With r2SCAN meta-GGA, we obtain for Sr2Ge (space group Fm-3m) a Pugh's ductility index (B/G) of 1.55, a longitudinal wave speed c<sub>L</sub> of 3.90 km s⁻¹, a transverse speed of sound of 2.30 km s⁻¹, a mean sound speed of 2.54 km s⁻¹, a Debye temperature of 227 K and a κ<sub>min</sub> of 0.42 W/m-K.
Calculations on Fe3Co (space group C2/m) with r2SCAN meta-GGA (remark: metallic, and in good metals electrons carry most of the heat) yield a Pugh's ductility index (B/G) of 1.96, a longitudinal wave speed c<sub>L</sub> of 6.34 km s⁻¹, a transverse speed of sound of 3.49 km s⁻¹, a mean sound speed of 3.89 km s⁻¹, a Debye temperature of 514 K and a κ<sub>min</sub> of 1.5 W/m-K.
With r2SCAN meta-GGA, we obtain for SrAlSiN<sub>3</sub> (space group P2<sub>1</sub>) a Pugh's ductility index (B/G) of 1.68, a longitudinal wave speed c<sub>L</sub> of 8.57 km s⁻¹, a transverse speed of sound of 4.94 km s⁻¹, a mean sound speed of 5.48 km s⁻¹, a Debye temperature of 708 K and a κ<sub>min</sub> of 1.9 W/m-K.
With r2SCAN meta-GGA, we obtain for HfRhGa<sub>5</sub> (space group P4/mmm) (remark: metallic, and in good metals electrons carry most of the heat) a Pugh's ductility index (B/G) of 2.42, a longitudinal wave speed c<sub>L</sub> of 4.57 km s⁻¹, a transverse speed of sound of 2.36 km s⁻¹, a mean sound speed of 2.64 km s⁻¹, a Debye temperature of 308 K and a κ<sub>min</sub> of 0.79 W/m-K.